* gas-phase reaction GeMeF3 → GeMeF2 + F: PBE0-D3(BJ) r(Ge-F), leaving ligand, reactant geometry 1.709 angstrom, Σ(Wiberg-Mayer bond orders) to the leaving ligand 0.69, relaxed force constant of the dissociating bond 477 N/m, atoms-in-molecules (AIM) charge on the leaving ligand in the reactant -0.71 e, vertical bond dissociation energy, electronic energy only 541 kJ mol⁻¹